Task: estimate the PET-OMAD-S+D3(BJ) (machine-learned potential) result for triclinic HgHI (space group P1) (remark: without LO-TO splitting).
Answer: top zone-centre optical mode 3977 1/cm

Task: estimate the PET-MAD-S 1.6 (machine-learned potential) result for tetragonal AuCuIn4 intermetallic (space group P4/mmm) (+1% biaxial strain in the (110) plane) (remark: without LO-TO splitting).
Answer: top zone-centre optical mode 152 1/cm